Simulation summary

[HSE06] V_O defect in the interface region of a-Al₂O₃ on a-InGaZn₄O₇, layer: amorphous Al₂O₃, distance from interface 1: 0.2 Å, bonded atoms: 1 Al + 1 Ga + 2 Zn (remark: one site in one model): net spin magnetic moment in charge state 0 = 0.00 Bohr magnetons, shortest distance between Zn atoms on opposite sides of the vacancy, charge state 0 = 2.60 Å
[LAK on r2SCAN geometries] amorphous phase of In-Ga-Zn-O with 2:1:2 cation stoichiometry, O atom (bonded to 4 In at 2.11 to 2.28 Å), pristine, quenched model 2 (remark: such values missed their lab check; a learned potential made the glass): ¹⁷O C_Q = -1.51 MHz